First-principles data

trigonal Si5N7 in No. 147 by r2SCAN meta-GGA -> ΔH_f -1.20 eV/atom
rhombohedral ZnSc2O4 in No. 160 by r2SCAN meta-GGA -> ΔH_f -3.10 eV/atom
monoclinic K2Ga2Al3F13 in No. 12 by r2SCAN+rVV10 -> ΔH_f -3.29 eV/atom
NaZnPS4 in I-4 by r2SCAN+rVV10 -> ΔH_f -0.74 eV/atom
orthorhombic Ga2AsSeBr in No. 31 by rev-vdW-DF2 -> ΔH_f -0.55 eV/atom
trigonal LiCuSi in No. 164 by r2SCAN meta-GGA -> ΔH_f -0.09 eV/atom
orthorhombic Ir2Te3 in No. 60 by r2SCAN meta-GGA -> ΔH_f -0.26 eV/atom
TlScO2 in R-3m by r2SCAN meta-GGA -> ΔH_f -2.55 eV/atom
orthorhombic Ba3NbSb2NTe in No. 62 by r2SCAN meta-GGA -> ΔH_f -1.28 eV/atom
trigonal Ge2Te3Br4 in No. 164 by rev-vdW-DF2 -> ΔH_f -0.35 eV/atom
tetragonal SeBr4 in No. 121 by r2SCAN+D4 -> ΔH_f -0.04 eV/atom [experiment: SeBr4 (phase not stated): formation enthalpy -70 kJ/mol, or -0.1451 eV/atom (298.15 K)]
hexagonal KBaAu4 in No. 191 by r2SCAN meta-GGA -> ΔH_f -0.56 eV/atom
BaAuInBi in Cmcm by r2SCAN+rVV10 -> ΔH_f -0.70 eV/atom
CeRhPt4Si in P4/mmm by DFT (PBEsol) -> ΔH_f -0.85 eV/atom
orthorhombic RbAlSi2O6 in No. 20 by DFT (PBEsol) -> ΔH_f -2.84 eV/atom
LiMgGa3As4 in P63mc by HSE06+D3 -> ΔH_f -0.50 eV/atom